Simulation summary

AuSnSb (P3m1), at 6 GPa by PET-MAD-S 1.6 (machine-learned potential) => wavenumber of the lowest-lying optical phonon at the Brillouin zone centre (negative if imaginary) 94.43 cm⁻¹
BiSF (Pnma, No. 62) by r²SCAN+D3(BJ) => enthalpy of formation -1.5 eV per atom
AgPd₂Pt₅ (Amm2, No. 38) by r²SCAN => cell volume per atom 15 Å3/atom
Cs₂HgPbCl₆ (Fm-3m, No. 225) by PET-MAD-S 1.6 (machine-learned potential) => cell volume per atom 33 Å3/atom
RbCsZn2P2 (P-3m1) by HSE06 => cell volume per atom 28 Å3/atom
Ag₅Cu₄ (I4/mmm, No. 139) by MACE-MPA-0 (machine-learned potential) => cell volume per atom 15 Å3/atom
CaNiAg (Imma) by r²SCAN+rVV10 => cell volume per atom 18 Å3/atom
CaNiC₂ (Amm2, No. 38) by PBEsol => cell volume per atom 12 Å3/atom